Within rev-vdW-DF2 on r²SCAN+rVV10 geometries, the reaction Ti-O + NH3 → Ti-NH2 + H-O of one molecule with one Ti-O bond in amorphous SrTiO3 (at one 1.78 Å bond picked as typical, with the attacked Ti bonded to 4 O, and the leaving O to 1 Ti and 3 Sr at angles of 99°, 108° and 133° to the bond) (remark: the same calculation in r2SCAN+rVV10 missed its lab check on reaction energies; a learned potential made the glass; other bonds change too; the search is unsure in glasses with a metal; the attacked bond doesn't fully break) is found to have a product-state energy with the free molecule plus empty glass as the zero of energy (negative = more stable) of 1.67 eV. Within r²SCAN+rVV10 on r²SCAN geometries, an added Sn atom in a-SiCN:H (H content 21 at.%) (q = 0, average of the lowest-energy sites of the cells) (remark: not checked against measurements; the glass is a bond-switching model; the guest binds to a flaw of the glass in some cells; the glass settled further in some cells) is found to have a heat of solution relative to bulk Sn of 0.67 eV and a solution energy relative to an isolated Sn atom of -2.72 eV. Substitutional Bi on the P site in GaP was studied in DD-RSH-CAM, where its highest stable charge state equals 1 e and its q$_{min}$ (lowest stable charge state) equals 0.00 e. Within r²SCAN ΔSCF on r²SCAN+rVV10 geometries, a surface Hf atom (bonded to 4 O, and to 2 F of the adsorbate; 0.8 Å below the adsorbate-free surface's top heavy atom) beside reacted SiF4 (split into F3Si (on Hf and O) and F (on Hf)) on clean m-HfO$_2$(001) (adsorbed at an areal density of 0.95/nm²) (remark: its lab check passed, but had no case like this; the surface is metastable, as it has a lower form; other products may be lower; less sure for a transition metal in a compound) is found to have a Hf 4f7/2 CLS relative to the substrate component of 0.31 eV, an initial-state part of BE(Hf 4f7/2) − BE(substrate Hf 4f7/2) of -0.02 eV and a final-state contribution to the Hf 4f7/2 core-level shift relative to the substrate peak of 0.33 eV. the Zr(OH)$_2$Cl$_2$ + H$_2$O → Zr(OH)$_3$Cl + HCl TS (protolysis, gas phase) (singlet-state reaction) was studied in ωB97X-D3(BJ), where its r(H–Cl) for the bond being formed equals 1.40 Å and its Mayer bond index for the forming H-Cl bond equals 0.72. Within PBEsol, the AlN(10$\bar{1}$0)-supported Re_2 cluster (bare support) (lowest total energy among the structures sampled, no cluster-surface reaction) (remark: the same calculation in r2SCAN+rVV10 missed its lab check) is found to have an E$_b$/n relative to isolated adatoms (positive = attractive) of 1.75 eV, a single-atom removal energy, referenced to an isolated adatom on the surface of 3.49 eV, an excess energy per atom relative to the bulk metal of 3.64 eV and an E$_b$/n relative to isolated gas-phase atoms (positive = bound) of 5.15 eV. A Cl atom (bonded to Ta; 2.4 Å above the adsorbate-free surface's top heavy atom; one of 2 alike) of intact adsorbed TaCl5 on bare anatase-phase TiO$_2$ (101) substrate (adsorbed at an areal density of 0.86/nm²) was studied in HSE06 ΔSCF on r²SCAN+rVV10 geometries (remark: its lab check passed, but had no case like this), where its binding energy E$_b$ of the chlorine 2p3/2 level with respect to the vacuum level of the surface without adsorbates (calibrated to one measured line) equals 204.29 eV. Within optB88-vdW on rev-vdW-DF2 geometries, an ordered monolayer of the thiol C10H5F17S (R-SH → RS* + ½ H2, R = 1H,1H,2H,2H-perfluorodecyl) on clean Al(111) (coverage 3.63 molecules nm⁻², 1 per surface cell) (remark: not checked against measurements; a thicker slab binds a little more weakly) is found to have a reaction energy per molecule relative to the uncoated surface and gas-phase molecules (negative = favorable) of -2.36 eV. The band of the O-H stretch of weakly hydrogen-bonded OH bonded to Si (the 3rd highest in wavenumber of 3 such; one mode per cell) at the reacting site after the step Hf-O-H* + TiCl4 → Hf-O-TiCl3* + HCl (earlier: HfCl4 binds at O-H and loses Cl as HCl, then H2O replaces the grafted group's Cl with OH, releasing HCl (three times)) on α-cristobalite SiO$_2$(101) with a single-silanol density of 4.9 nm⁻² (lateral cell size 1.6 nm²) was studied in r²SCAN+rVV10 (remark: the product may have lower forms), where its bond length averaged over the stretching bonds equals 0.972 Å, its longitudinal interatomic force constant (Cartesian IFC) of the bond equals 44.6 eV/Å² and its H-bond length d(H···Cl) equals 2.35 Å. Within r2SCAN, a Ga atom (neighbours O at 1.81, 1.88 and 1.94 Å; H at 1.53 Å; nearest metal Ga at 3.04 Å; 1.53 Å from the defect) at an O vacancy holding two H (charge 0; as two H on metals; the missing O was bonded to 2 Ga; nearest metals Ga at 1.7 Å, Ga at 1.9 Å, Ga at 2.6 Å, In at 3.4 Å and In at 3.5 Å) in amorphous In-Ga oxide (In:Ga = 1:2) (remark: not checked against measurements; a learned potential made the glass; includes a lasting rearrangement of the glass; with the core hole its sign may differ) is found to have a Ga 1s XPS binding energy shift (initial-state approximation) referenced to the mean of all Ga sites in the defect-free film of 0.21 eV and an initial-state Ga 1s core-level binding energy shift relative to the same atom in the defect-free structure of 0.07 eV. A surface Si atom (bonded to Si and 2 Ge, and to C of the adsorbate; 0.5 Å below the adsorbate-free surface's top heavy atom) beside intact adsorbed C2H4 on bare Si0.5Ge0.5(100), with buckled dimers (p(2×2)) (coverage 0.82 per nm²) was studied in r²SCAN ΔSCF on r²SCAN+rVV10 geometries (remark: one random arrangement of the alloy), where its binding energy E$_b$ of the silicon 2p3/2 level with respect to the vacuum level of the surface without adsorbates (calibrated to one measured line) equals 103.97 eV, its Si 2p3/2 CLS relative to the substrate component equals -0.23 eV, its initial-state part of BE(Si 2p3/2) − BE(substrate Si 2p3/2) equals -0.36 eV and its final-state contribution to the Si 2p3/2 core-level shift relative to the substrate peak equals 0.13 eV. Within ωB97X-D3(BJ), the exchange reaction GeH$_3$CH$_2$CH$_3$(g) + Zn(C$_2$H$_5$)$_2$(g) → GeH$_2$(CH$_2$CH$_3$)$_2$(g) + ZnH(C$_2$H$_5$)(g) is found to have an interatomic distance R(Ge-C) of the newly created bond in the first product of 1.96 Å, a Mayer bond order between the newly bonded Ge and C atoms in the first product of 1.02, a Hirshfeld atomic charge of germanium in product 1 of 0.31 e, a d(Zn–H) of the new bond in the second product of 1.54 Å, a Mayer bond order of the new Zn-H bond in the second product of 0.94 and a Hirshfeld charge on Zn in the second product of 0.41 e. A free-standing 1.25 nm thick (0001) film of Pd2Si (space group P-62m) (7 atomic layers, both faces Pd/Si-terminated and cut 1.75 Å above the next Pd/Si layer, 300 K, current along [1-100]) was studied in r2SCAN (remark: not checked against measurements), where its ballistic electrical conductance per unit transverse length equals 4.04 G₀/nm, its Sharvin conductance per unit area equals 0.251 ×10¹⁵ S/m², its ballistic conductance per area normalized to the bulk value equals 0.717 and its conductivity normalised by its bulk value at the same constant τ equals 0.827. Within r²SCAN ΔSCF on r²SCAN+rVV10 geometries, an N atom (in C6H18HfN3; bonded to 2 C, and to Ge of the surface) of the adsorbed product of the step Hf(NMe2)3* → Hf(NMe2)2* + NMe2* (earlier: Hf(NMe2)4 dissociates at its bond to NMe2) on bare Ge(100), with buckled dimers (p(2×2)) (coverage 0.78 per nm²) (remark: not checked against measurements; the product may have lower forms) is found to have a N 1s BE shift from N attached to 2 C and one Hf in TDMAHf vapor of 0.18 eV, an initial-state N 1s binding energy shift (vs. N bound to 2 C and Hf in gaseous TDMAH) of 2.11 eV and a final-state (FS) term of the N 1s CLS vs. N coordinated by 2 C and Hf in a free TDMAH molecule of -1.93 eV. Within harmonic transition-state theory on RPBE//rev-vdW-DF2, the reaction cyclo[CH2CH2CH2CHCH]* → cyclo[CH2CH2CHCHCH]* + H* on Mo/N-terminated β-Mo2N(001) is found to have a base-10 logarithm of the forward reaction rate constant in s⁻¹ at 200 °C of 7.6, a base-10 logarithm of the forward reaction rate constant in s⁻¹ at 300 °C of 8.5, a base-10 logarithm of the forward reaction rate constant in s⁻¹ at 400 °C of 9.1, a log10 of the reverse reaction rate per site in s⁻¹ at unit coverages and 300 °C of 6.5 and a log10 of the reactive sticking coefficient at 300 °C of -7.6. antipolar orthorhombic (Pbca) Hf0.5Zr0.5O2 with Al on 6.25% of the cation sites and F on 3.12% of the anion sites (stress-free, one quasi-random Hf15Zr15Al2O62F2 cell) was studied in r²SCAN+rVV10 (remark: not checked against measurements), where its shortest pseudocubic lattice parameter equals 5.001 Å, its intermediate edge length of the pseudocubic cell equals 5.058 Å and its long-axis lattice parameter of the pseudocubic cell equals 5.205 Å. Within PBEsol on HSE06 geometries, an interstitial H atom next to substitutional Cl on the O site in monoclinic ZrO$_2$ (charge +1, spin 1/2, on the O site with 3 Zr at a mean 2.09 Å, about C1 symmetry, nucleus: Zr with 6 O at 2.11 to 2.27 Å and 1 Cl at 2.44 Å, with the most spin) (remark: not checked against measurements; this charge is never the stable one) is found to have a quadrupole interaction constant eQV_zz/h for zirconium-91 of -33.6 MHz. C on O's site next to N on O's site in α-Al2O3 (space group R-3c) (in its lowest form at each charge) was studied in HSE06 (remark: the spin is unsure; not checked against measurements), where its trap level E$_t$ − E$_v$ (0/+) equals 3.51 eV, its pressure dependence of the (+1/0) level above E$_V$, d(E$_T$ − E$_V$)/dP equals -3 meV/GPa and its pressure coefficient of the (+1/0) transition level relative to the conduction band, as depth below the CBM equals 54 meV/GPa. Within r²SCAN+rVV10//rev-vdW-DF2, the elementary step SiH$_2$I$_2$* → SiHI$_2$* + H* on the Cl-precovered (6.3 per nm²) Si-terminated PtSi(011) surface, axes b < a < c (simulation cell of 1.58 nm² in the surface plane) (remark: the same calculation in rev-vdW-DF2 missed its lab check on clean surfaces' barriers; the surface itself rearranges) is found to have a forward activation barrier from the adsorbed reactant of 1.26 eV, a reverse activation barrier from the separately adsorbed products of 1.06 eV and an E$_{TS}$ − E(gas-phase reactant) of 0.92 eV. An H atom (of a hydroxyl; nearest O at 0.970 and 2.09 Å; its O has Ga at 1.96 Å (which has 5 O), Ga at 2.20 Å (6 O), In at 2.34 Å (4 O)) at interstitial H (charge -1; as a hydroxyl; nearest metals Ga at 2.3 Å, Ga at 2.7 Å, Ga at 2.7 Å, Ga at 2.7 Å and In at 2.8 Å) in a-InGaO (In:Ga = 1:5) was studied in HSE06 on r²SCAN geometries (remark: such values missed their lab check, which had only other elements; a learned potential made the glass; metals trap two of the electrons, and in HSE06 such forms are almost never as stable as charge +1; includes a lasting rearrangement of the glass), where its ²H NMR quadrupolar coupling parameter C_Q equals 0.284 MHz and its asymmetry η$_Q$ of the quadrupole coupling tensor equals 0.07. Substitutional Hf on the Ti site in TiZrPb$_2$O$_6$ (space group R3m) (under the most favourable growth conditions for the dopant, Δμ_Hf = -9.21 eV and Δμ_Ti = -8.05 eV relative to the elemental phases) was studied in r²SCAN with HSE06 band edges (remark: not checked against measurements), where its formation energy (charge +2, Fermi level at VBM) equals 0.03 eV. the loss of one F atom from adsorbed RhF$_6$ to the Rh(111) surface, leaving RhF$_5$* and F*, at a boron precoverage of 23.8 atoms per nm² (simulation cell of 1.01 nm² in the surface plane) was studied in r²SCAN+rVV10//rev-vdW-DF2 (remark: the same calculation in rev-vdW-DF2 missed its lab check on clean surfaces' barriers; the surface itself rearranges; the layer rearranges into a lower form than its reference; an adsorbed state may be short-lived; the layer has a lower arrangement that the search missed; counts from the reactant's rearranged layer; the slab's lower magnetic state isn't used), where its forward activation barrier from the adsorbed reactant equals 0.16 eV. a short-circuited MIM structure (insulator: wurtzite Al$_{0.86}$B$_{0.14}$N(0001), electrodes: WSi$_2$(110)) (8 cation planes thick, ordered alloy with zigzag chains of the rarer cation, tetragonal WSi2 strained to fit the film, single domain) was studied in r²SCAN+rVV10 (remark: not checked against measurements; an interface reacted), where its P$_⊥$ (E = 0, mid-film structure, vs. layered hexagonal) equals 137.2 μC cm⁻², its D-field in the middle of the film equals 135.9 μC cm⁻² and its out-of-plane lattice strain in the center of the film relative to bulk under the same in-plane strain equals 0.0 %. Within r²SCAN molecular dynamics, one impact of a neutral 25 eV F atom on F-terminated Si(100)-(2×1) (one F per dimer atom) (incident along the surface normal, on a trajectory passing 1.31 Å from the Si atom 2.5 Å below the top and 0.63 Å from the Si atom 3.9 Å below the top, substrate at 0 K) (remark: the slab is thin for this impact; one trajectory, not a mean) is found to have a kinetic energy of the remaining atoms at the end of the simulation (552 fs) of 2.55 eV, a potential energy change at the end of the simulation (552 fs) of 9.37 eV and an accumulated damping loss E$_{damp}$ to the surrounding solid at the last time step (t = 552 fs) of 7.69 eV. Pt_Si in Ti$_5$Si$_3$(0001) (Si/Ti-terminated, site depth 2.6 Å) was studied in rev-vdW-DF2 (remark: this method missed its lab check on pure metals), where its Pt-for-Si substitution energy vs. solid platinum and silicon equals 0.17 eV and its E$_{segr}$ from a like site at 5.1 Å depth to this site (negative if exothermic) equals -0.29 eV. The band of the rock of CH3 bonded to C (the 3rd highest in wavenumber of 3 such; 4 modes per cell) at the reacting site before the step ZnEt* → Zn* + Et* (earlier: ZnEt2 dissociates at its bond to Et) on clean Ir(111) (lateral cell size 1.0 nm²) was studied in r²SCAN+rVV10 (remark: such values missed their lab check in r2SCAN+rVV10; noisy force constants), where its minimum harmonic wavenumber among the band's modes equals 906 cm-1 and its ω$_{harm}$ (highest mode of the band) equals 947 cm-1. Within HSE06 on r²SCAN geometries, a Ga atom (bonded to 4 O; 3.61 Å from the defect) at an O vacancy (charge 0; the missing O was bonded to 3 Ga; nearest metals Ga at 1.4 Å, Ga at 1.6 Å, Ga at 2.3 Å, Ga at 3.1 Å and Ga at 3.6 Å) in amorphous Ga2O3 (remark: such values missed their lab check; a learned potential made the glass) is found to have a ⁷¹Ga QCC (C_Q) of 18.5 MHz. The complex of two cobalt atoms replacing two copper atoms in Cu (space group Fm$\bar{3}$m) (108-site cell, d = 3.58 Å (sites 3.57 Å apart), 4 host neighbours in common, FM-aligned moments) was studied in r2SCAN (remark: not checked against measurements; a lower filling of the d orbitals may be missing), where its energy of another magnetic state above this one, with antiparallel moments equals 0.019 eV. the gas-phase conversion of RhF$_6$ to Rh(HCOO)F$_5$ via protonolysis by HCOOH with release of HF was studied in ωB97M-V//ωB97X-D3(BJ), where its Eckart transmission coefficient for the highest-energy transition state at 100 °C equals 1, its Eckart transmission coefficient for the highest-energy transition state at 200 °C equals 1, its Eckart transmission coefficient for the highest-energy transition state at 300 °C equals 1 and its Eckart transmission coefficient for the highest-energy transition state at 400 °C equals 1. Within HSE06 on r²SCAN geometries, an O atom (bonded to 2 Ga at 1.80 to 1.81 Å) in a-GaZnO (Ga:Zn = 2:1) (pristine, quenched model 3) (remark: such values missed their lab check; a learned potential made the glass) is found to have a C_Q(¹⁷O) of -6.78 MHz. Within ωB97M-V//ωB97X-D3(BJ), the vapor-phase reaction of the amidinate Ir(Me-amd)(CO) with CH$_4$ yielding IrH(Me-amd)(CH$_3$)(CO) (Me-amd: N,N'-dimethylacetamidinate) (remark: this method missed its lab check on transition metals' reaction enthalpies) is found to have a 298 K reaction enthalpy of -95.9 kJ/mol, a free enthalpy of reaction Δ$_r$G at 100 °C and 1 bar of -43.5 kJ/mol, a free enthalpy of reaction Δ$_r$G at 200 °C and 1 bar of -29.1 kJ/mol, a free enthalpy of reaction Δ$_r$G at 300 °C and 1 bar of -15.0 kJ/mol and a free enthalpy of reaction Δ$_r$G at 400 °C and 1 bar of -1.0 kJ/mol. Within r2SCAN, a free-standing (0001) nanofilm (thickness 0.89 nm) of Re (space group P6$_3$/mmc) (4 atomic layers thick, [1$\bar{1}$00] transport direction, T = 300 K) (remark: not checked against measurements) is found to have a ballistic electrical conductance per unit transverse length of 12.6 G₀/nm, a Sharvin conductance per unit area of 1.10 ×10¹⁵ S/m², a ballistic conductance per area normalized to the bulk value of 0.986 and a conductivity normalised by its bulk value at the same constant τ of 1.22.